Compound  Space group  Theory  Remark  ω_max(Γ) [1/cm]
InGa4N5  I-4  GGA-PBEsol  without LO-TO splitting  648